Calculated properties

InGaZnO₄ quenched into the amorphous state at 3 K ps⁻¹, O atom (bonded to 1 In and 2 Zn; 2.58 Å from the defect) at interstitial H (charge -1; as H on metal; nearest metals Ga at 1.6 Å, Zn at 2.0 Å, Zn at 2.4 Å, Ga at 3.1 Å and Zn at 3.1 Å)
functional: LAK on r²SCAN geometries
remark: such values missed their lab check; a learned potential made the glass; usually not the lowest form at this charge
C_Q(¹⁷O): 2.59 MHz